DFT results

r²SCAN run on ScCrH2 [Pmmm], +1% uniaxial strain along [001] finished: magnetic moment = 0.59 μB/atom